Simulation summary

α-quartz GeO2 [P3121], S on O's site, charge +1, spin 1/2, about C1 symmetry / PBEsol on HSE06 geometries (remark: a lower, rearranged state exists) / net unpaired spin on all germanium atoms combined 0.00 electrons / net unpaired spin on all oxygen atoms combined 0.30 electrons / net unpaired spin on all sulfur atoms combined 0.70 electrons